First-principles data

| compound | space group | case | method | remark | result |
|---|---|---|---|---|---|
| amorphous InGaZnO4 of low density (5.53 g/cm³) | - | Zn atom (bonded to 4 O; 3.98 Å from the defect) (the higher in shift of 2 such) at an O vacancy holding one H (charge -1; as H on metal; the missing O was bonded to 1 Ga and 2 Zn; nearest metals Zn at 1.2 Å, Zn at 1.8 Å, Ga at 1.9 Å, Zn at 3.3 Å and Ga at 3.8 Å) | r²SCAN | not checked against measurements; a learned potential made the glass; it may ionize in a larger cell; metals trap two of the electrons, and in HSE06 such forms are almost never as stable as charge +1; without the cell's charged background, about 0.2 eV higher per unit of positive charge; with the core hole its sign may differ | initial-state ΔBE(Zn 1s) vs. the Zn mean in the defect-free film -0.15 eV; initial-state zinc 1s core-electron binding energy minus that of the same atom without the defect -0.01 eV |
| Ti substituting for Si at the Σ5 (310)[001] symmetric tilt grain boundary in fluorite NiSi2 | - | one solute atom per 0.92 nm² | RPBE | not checked against measurements; may depend strongly on the coverage; the fracture surfaces are metastable; the cut leaves faces that lie above the crystal's plain ones | effect of solute on work of separation, per solute atom, Rice-Wang (positive = cohesion-enhancing, negative = embrittling), ground-state solute site on either fracture surface 0.91 eV |
| a C dangling bond (backed by three Si) near the interface of SiO2 on the polar faces of 4H-SiC (model 3) | - | 0.8 Å into the 4H-SiC from interface 2, the C face, (000-1), of 4H-SiC against SiO2, total charge 0, reaction: C-H → bare C + H on a nearby anion | RPBE | one path at one site in one model; the end is hardly a minimum; the same calculation in HSE06 missed its lab check | activation energy for the reverse reaction, Ea,r 0.04 eV; reaction energy 2.83 eV |
| a-InGaZnO (In:Ga:Zn = 2:3:1) | - | O atom (neighbours Zn at 2.01 Å (which has 3 O), In at 2.12 Å (5 O), In at 2.15 Å (6 O), In at 2.30 Å (6 O); 2.71 Å from the defect) at an O vacancy (charge 0; the missing O was bonded to 2 In, 1 Ga and 1 Zn; nearest metals Zn at 1.6 Å, Ga at 1.7 Å, In at 2.4 Å, In at 2.6 Å and In at 3.5 Å) | HSE06 ΔSCF on r2SCAN geometries | not checked against measurements; a learned potential made the glass | O 1s BE shift vs. mean O BE of the defect-free film 0.06 eV |
| interstitial O near the interface of amorphous HfO2 on monolayer WS2 | - | 3.7 Å into the amorphous HfO2 from interface 2, bonded to 2 Hf at charge 0, bonded to 4 Hf at charge -2 | HSE06+D3(BJ) | one site in one model; a metastable level; includes a wider rearrangement of the stack; its depth differs with its charge; this method missed its lab check | Et − EV (-1/-2, ML WS2) 0.10 eV; thermodynamic (-1/-2) charge-state transition level below the CB minimum of single-layer WS2 1.97 eV; ε(-1/-2) − E_VBM, a-HfO2 1.39 eV; CTL (-1/-2) depth below the a-HfO2 CBM 4.16 eV |
| 4H-SiC | P63mc | B on Si's site next to Mg on Si's site, on the quasi-cubic site of Si and the quasi-cubic site of Si, net spin 1 μB at charge -2 and 0 μB at charge -3, in a metastable form at charge -3 | HISS | the pair isn't bound at some charges; such values missed their lab check | FWHM at 0 K of the luminescence from electron capture by a centre of charge -2 0.48 eV; PL FWHM (0 K, hole capture, initial charge -3) 0.46 eV |
| the gas-phase protolysis SiH3N(CH3)2 + CH3C(O)OH → SiH3OC(CH3)(O) + HN(CH3)2 | - | - | ωB97X-D3(BJ) | - | new Si–O bond length in the first product 1.70 Å; MBO(Si–O) for the new bond in the first product 1.04; q_Hirshfeld(Si) in product 1 0.39 e; d(H–N) of the new bond in the second product 1.01 Å; Mayer's bond order for the new hydrogen-nitrogen bond in the second-listed product 0.98 |
| Ti-N bond breaking by aqueous H3PO4 etchant on surface-oxidized Ti nitride (surface cluster model TiF3-NHTi(OH)3) | - | 3 added explicit waters, c(etchant) = 1 mol/L, via initial addition of the new group to the metal | LC-ωPBE-D3(BJ)/SMD//B3LYP-D4 | this method missed its lab check; rough, as its top isn't a saddle; the metal has fewer neighbors than in many solids, so may react far more easily than its film; the metal may hold too few waters; ωB97M-V's barriers on metals are below measured ones; forms with a further bridge, which can be much lower, were left out | Gibbs energy of activation at 25 °C taken as the largest increase from the reactants or any preceding minimum 45.3 kJ mol⁻¹; common logarithm of the transition-state theory (TST) rate per bond per second in 1 molar etchant at 25 °C 4.8 |
| IrO2 | P42/mnm | Sb on O's site | r²SCAN | not checked against measurements | Sb impurity formation energy, referenced to bulk Sb and O2 7.53 eV |
| H-precovered GaN(0001), reaction site excepted | - | reaction N2H4(g) + Cl* → N2H3* + HCl(g) (exchange with a surface group; the molecule's H atom bonds to the surface group's Cl atom, and the rest of the molecule stays on the surface) at a surface Ga atom, three out of four top-layer atoms carry H, as does an Ga next to the site, 1.05 nm² simulation cell | r2SCAN+rVV10 | the saddle covers only part of the step | d(H–Cl) at the TS (bond formed) 3.60 Å; TS bond length of the N–H bond that is cleaved 1.02 Å; TS bond length of the Ga–Cl bond that is cleaved 2.28 Å; lower bound on the TS imaginary frequency 39 cm^-1 |
| a layer of atomic O on the Si-terminated MnP-type RhSi(011) surface | - | axes b < a < c, 5.1 O atoms/nm² | BEEF-vdW on rescaled rev-vdW-DF2 geometries | the same calculation in rev-vdW-DF2 missed its lab check on pure metals; metastable, as a structure with a displaced host atom lies lower | mean adsorption energy per O atom, O taken from gaseous H2O minus H2, negative if exothermic -0.09 eV |
| clean Cu2O(111) slab | - | Cl atom (in Cl2HSi; bonded to Si, and to Cu of the surface) of reacted SiHCl3 (split into Cl2HSi (on Cu and O) and Cl (on Cu)), coverage = 0.81/nm2 | r2SCAN ΔSCF on r2SCAN+rVV10 geometries | its lab check passed, but had no case like this; another termination may be more stable; the surface is metastable, as it has a lower form; includes a rearrangement of the slab; other products may be lower | Cl 2p3/2 BE (vs. E_vac of the adsorbate-free surface, one-point calibration to experiment) 205.70 eV |
| the reaction CCCC(C)O* → CCCCC* + O* on Al/Cu-terminated η2-CuAl(001) (axes b < c < a) | - | - | optB88-vdW//rev-vdW-DF2 | not checked against measurements; the surface itself rearranges | reaction energy with each species adsorbed separately -0.97 eV |
| the reaction Rh(CH2CHCHCH2)(Cp)* → Rh(CH2CHCHCH2)* + (Cp)* on Rh(111) precovered with 10.2 O per nm² | - | 1.57 nm² cell | harmonic transition-state theory on optB88-vdW//rev-vdW-DF2 | the same calculation in rev-vdW-DF2 missed its lab check on clean surfaces' barriers; an adsorbate's ring lies on the surface, and has nearly left its metal; the saddle has no imaginary mode on a rigid slab; may be too fast, as any rise to the separated fragments isn't counted | log10 of the forward rate coefficient in s⁻¹ at 200 °C 11.4; log10 of the forward rate coefficient in s⁻¹ at 300 °C 11.7; log10 of the forward rate coefficient in s⁻¹ at 400 °C 11.9 |
| Si(001)-(2×1) slab with the remaining surface sites passivated by hydrogen | - | band of the antisymmetric deformation of SiH3 bonded to Si (2 modes per cell) at the reacting site after the step SiH3CH3(g) → SiH3* + CH3* (at the two atoms of one dimer (bare Si and bare Si)), cell area 2.4 nm² | GGA-PBEsol | not checked against measurements; the product may have lower forms | per-cell infrared absorption intensity for light polarized normal to the surface 1.5 km/mol |
| hydroxylated (-111) face of monoclinic-phase HfO2 bearing 2.3 terminal and 2.3 bridging OH groups per square nanometer | - | F atom (bonded to Hf of the surface) of reacted SF4 (split into F3S (on O) and F (on Hf)), coverage = 0.76/nm2 | r2SCAN ΔSCF on r2SCAN+rVV10 geometries | its lab check passed, but had no case like this; other products may be lower | F 1s BE (vs. E_vac of the adsorbate-free surface, one-point calibration to experiment) 688.83 eV |
| substrate-free ZrO2 film with a thickness of 6 cation layers, cut parallel to the (111) plane of the polar Pca21 crystal | - | polar c axis, 1 OH⁻ and 1 H⁺ on the positive and negative faces respectively, doping 2 Al_Zr and 1 O vacancy per 46 Å², dopants at the positive-face surface cation layer | PBEsol on r2SCAN+rVV10 geometries | not checked against measurements; includes a lasting rearrangement of the host; sensitive to the arrangement of H | doping-induced shift of the vacuum level at the positive polar face relative to that at the negative polar face 0.73 eV |
| tetragonal lead titanium oxide | #99 | bismuth-on-lead substitution (BiPb), μi = μi(pure element) for every species | HSE06 | not checked against measurements | midgap formation energy 0.09 eV |
| solid Re(C10H15)(CO)3 (C10H15 has SMILES CC1=C(C)CC(C)=C(C)[CH-]1) | - | molecular crystal, P21/c symmetry, primitive-cell Z = 4, hypothetical structure with the Mn analogue as template | rev-vdW-DF2 | this method missed its lab check on differences between like compounds; probably too high, as the crystal has no thermal expansion or disorder | entropy change on sublimation at 298 K and 1 bar 207 J/(mol K) |
| cobalt disilicide (CoSi2) | #225 | cleavage along a (111) plane decorated with O interstitials, C1 fluorite type, O density 2.05 nm⁻² (1/4 planar primitive cells), cell kept neutral, split between atomic planes 1.53 Å apart, Si as the outermost layer on each side, O ending up on the relaxed post-cleavage surface | r²SCAN | - | partial charge on oxygen from Bader analysis -1.36 e; nearest O–Si separation 1.607 Å; height of oxygen relative to the outermost substrate atom 1.00 Å |
| ditantalum carbide (Ta2C) | #164 | vacancy-mediated lithium diffusion, Ta-site species + V_Ta pair, chemical-potential range cut off by elemental precipitation or spontaneous vacancies, stability against other compounds not imposed | PBEsol on r2SCAN geometries | the same calculation in r2SCAN missed its lab check; diffusion in real samples may be far faster | activation energy for diffusion including vacancy formation in the tantalum-rich limit 8.27 eV; activation energy for diffusion including vacancy formation in the carbon-rich limit 7.27 eV |
| gallium(III) arsenide (GaAs) | #216 | Bi on As's site at the Ga core of the perfect 60° dislocation, Burgers vector 1/2⟨110⟩, line along ⟨110⟩, glide plane (111), core structure: glide set, with a 5/7 ring and a single period, one defect per 16.0 Å of line | r²SCAN | this method missed its lab check in Si | Eb to the dislocation (Eb > 0 attractive), EF − E_VBM = 0.16 eV 0.81 eV; Eb to the dislocation (Eb > 0 attractive), EF − E_VBM = 0.72 eV 0.81 eV |
| a-InGaZnO (In:Ga:Zn = 1:3:2) | - | O atom (neighbours Ga at 1.93 Å (which has 4 O), Zn at 2.02 Å (4 O), Zn at 2.02 Å (4 O), In at 2.11 Å (4 O); 3.98 Å from the defect) at an O vacancy (charge 0; the missing O was bonded to 1 In, 2 Ga and 1 Zn; nearest metals In at 1.6 Å, Ga at 2.0 Å, Zn at 2.1 Å, Ga at 2.2 Å and Zn at 3.6 Å) | r²SCAN | such values missed their lab check; a learned potential made the glass | oxygen-17 quadrupolar coupling C_Q -1.75 MHz; ηQ 0.56 |
| a free-standing (0001) film of 7 cation layers cut from wurtzite (P63mc) ZnO | - | 2×2 cell, with 2 × (OH⁻ added on the positive face and H⁺ added on the negative face), doped with 1 In for Zn and 1 N for O per 36 Å² cell, dopants in the outermost cation layer at the polarization's negative face | PBEsol on r2SCAN+rVV10 geometries | not checked against measurements; sensitive to the arrangement of H | doping-induced shift of the vacuum level at the positive polar face relative to that at the negative polar face -0.36 eV |
| Cl/Ge(001)-(2×1), Cl-covered everywhere but the reaction site | - | reaction SnCl2(g) → SnCl2* (addition to dangling bonds; the Sn atom bridges the two sites) at the two atoms of one dimer (bare Ge and bare Ge), 2.56 nm² surface cell | RPBE//r2SCAN+rVV10 | not checked against measurements | reaction energy with the separated reactants as the zero of energy, to the product 0.18 eV |
| the gas-phase reaction CH2CHNCCH2 → CH2CNH + C2H2 | - | - | ωB97M(2)//PBE0-D3(BJ) | the same calculation in ωB97M-V missed its lab check on main-group barriers | transition-state enthalpy relative to reactants at 298 K, one step 364.5 kJ mol⁻¹ |
| an extra Ni atom in amorphous GeSe | - | charge +3, Fermi level at mid-gap, mean over cells' lowest sites | r²SCAN | not checked against measurements; a learned potential made the glass; charge or spin leaves the guest in some cells | solution energy with bulk nickel as the reference state 0.83 eV; incorporation energy relative to an isolated Ni atom -3.76 eV |
| hexagonal lanthanum(III) oxide | - | cobalt in an interstitial position (Co_{i}), ground-state configuration along the migration path | HSE06 | not checked against measurements | relaxation volume for q = +1, EF at the VBM 6.5 Å3; V_rel (q = +1, EF = CBM) 7.4 Å3 |
| zinc-blende SiGe | #216 | vanadium in an interstitial position, an ordered alloy, charge +1, spin 2, about Td symmetry, nucleus: V with 4 Si at 2.51 Å and 6 Ge at 2.80 to 2.82 Å, part of the defect and with the most spin | DD-PBE0 on HSE06 geometries | transition-metal guests' couplings missed their lab check; the ground state is unsure; a mean over unlike nuclei or directions; the orbital term is left out, and may be large | isotropic ⁵¹V hyperfine coupling constant -50.5 MHz; A_dip(⁵¹V) (A∥ = A_iso + 2A_dip) 0.00 MHz |
| zinc-blende aluminium arsenide | #216 | oxygen-on-arsenic substitution (OAs), charge +1, C3v symmetry, local vibrational mode: the 5th highest of 5, 2-fold degenerate, in a phonon gap | r²SCAN | the structure may be metastable in r2SCAN | squared amplitude of the normalized mass-weighted eigenvector on a nearby As atom (3rd largest value among 3 such atoms) 0.02 |
| germanium dangling bond with two Si back-bonds and one Ge back-bond near the SiO2/Si0.5Ge0.5(001) interface, Si0.5Ge0.5 relaxed | - | 1.4 Å into the Si0.5Ge0.5 from interface 1, total charge 0, reaction: Ge• + HF → Ge-F + H | r2SCAN+rVV10 + transition-state theory with a kT/h prefactor | one path at one site in one model; the released atom ends up bonded, not free; not checked against measurements | log10 kf (kf in s⁻¹, ZPE-corrected) at 125 °C -6.2; log10 kf (kf in s⁻¹, ZPE-corrected) at 400 °C 1.8; log10 kr (s⁻¹, ZPE-corrected, T = 125 °C) -0.9; log10 kr (s⁻¹, ZPE-corrected, T = 400 °C) 5.0 |
| amorphous In-Ga oxide (In:Ga = 1:1) | - | In atom (bonded to 4 O; to 5 O without the defect; 2.69 Å from the defect) at an O vacancy holding two H (charge +2; as one H on metal and a hydroxyl; the missing O was bonded to 3 In and 1 Ga; nearest metals In at 2.0 Å, In at 2.2 Å, Ga at 2.4 Å, In at 2.8 Å and In at 3.8 Å) | HSE06 on r2SCAN geometries | such values missed their lab check, which had only other elements; a learned potential made the glass | C_Q(¹¹⁵In) 329 MHz |